Simulation summary

G0W0@r2SCAN (with r2SCAN's spin-orbit coupling added) gives InAlTeSe in R3m a computed minimum direct band gap (G0W0+SOC) of 1.04 eV and a computed G0W0+SOC direct–fundamental gap difference of 0.00 eV.
r2SCAN predicts that Y2ScO3N in R3m has a net magnetization of 0.00 Bohr magnetons per atom.
r2SCAN gives Mg12Co3Ru5 in R3 a net magnetization of 0.35 Bohr magnetons per atom.
r2SCAN predicts that NiGa3O3 in P1 has an average volume per atom of 10.9 Å^3/atom.
r2SCAN gives Ca2Ga(CN2)2N in P3 a density of 2.90 g/cm3, an energy relative to competing phases of 145 meV/atom and a cohesive energy of 5.42 eV per atom.
r2SCAN predicts that Y2Ti3B2 in P2/c has a ΔE_f of -0.39 eV per atom.
r2SCAN+U gives CrReO4 in P-1 a K_0 of 241 GPa.
In experiments on SnS2 (P-3m1), the ionisation energy is 6.54 eV. r2SCAN+rVV10 predicts that the (0001) face of 2H-SnS2 in P-3m1 has an ionisation energy of 7.08 eV.
r2SCAN+rVV10 predicts that Al2ZrS5 in P21/m has an average volume per atom of 22.0 Å^3/atom.
r2SCAN+rVV10 predicts that In2CrTe6 in P1 has an average volume per atom of 31.9 Å^3/atom.
r2SCAN+rVV10 gives MgCoS2 in P21/c an average volume per atom of 20.6 Å^3/atom.
the RPA on two polymorphs gives orthorhombic InVO4 a RPA correction to the energy difference E − E_start of 0.0 meV/atom and an energy above the starting polymorph (RPA) of 0.0 meV/atom.